crystal, space group, functional, volume [Å³/atom]
Y2Hf2NbN6, C2/m, r²SCAN, 13.4
NaSr2Y2Os6Si6, Amm2, r²SCAN, 21.2
La2H2TeF2, R-3m, HSE06, 17.6
Bi15MoAs8S12, P3m1, r2SCAN+rVV10, 26.0
Rb2Li4O3, I4/mmm, optB86b-vdW, 13.0
Ag3TaO4, P4122, r²SCAN, 14.1
Cu4WO5, I-4, r2SCAN+U+rVV10, 13.4
Bi2B3Br3, I4/mcm, r2SCAN+rVV10, 27.3